{"formula": "amorphous In-Ga-Zn oxide (In:Ga:Zn = 2:3:1)", "case": "In atom (bonded to 6 O at 2.10 to 2.59 Å), defect-free, quenched sample 3", "xc": "r2SCAN with semicore states", "remark": "such values missed their lab check, which had only other elements; a learned potential made the glass", "quadrupole coupling C_Q of ¹¹⁵In [MHz]": -208}